{"formula": "NiAl3", "sg": "#12", "case": "uniaxially strained by +1% along [100]", "xc": "HSE", "remark": "doubtful: it relaxed to a cell whose proportions differ from the given one's by over 8%", "N(E) within ~0.2 eV of E_F [states/eV per atom]": 0.299, "average v_F [10⁵ m/s]": 8.913, "strain-induced change in total energy [meV atom⁻¹]": 0.975, "σ (uniaxial, tension positive) [GPa]": 1.780}
{"formula": "CuCNO", "sg": "P63mc", "xc": "r2SCAN+D3(BJ)", "mean atomic volume [Å3/atom]": 12}
{"formula": "CaZn2GaAl", "sg": "#44", "xc": "rMS-RPBEl", "remark": "doubtful: it includes the strain energy of another functional's geometry", "formation enthalpy [eV per atom]": -0.3}
{"formula": "Mg4IrCuSn2", "sg": "#187", "xc": "rVV10", "N(E) within ~0.2 eV of E_F [states/eV per atom]": 0.314}
{"formula": "Zr4CuAg", "sg": "#123", "xc": "HSE", "N(E) within ~0.2 eV of E_F [states/eV per atom]": 0.492}
{"formula": "Sn2OFBr", "sg": "#67", "xc": "mBEEF", "formation enthalpy [eV per atom]": -1.5}
{"formula": "NiCuTe", "sg": "#129", "xc": "r2SCAN+rVV10", "formation enthalpy [eV per atom]": -0.1}
{"formula": "Zr2SnS5Se", "sg": "P3m1", "case": "at 3 GPa", "xc": "HSE06+D3(BJ)", "lowest optical phonon frequency at Γ (imaginary shown as negative) [cm⁻¹]": 38.85}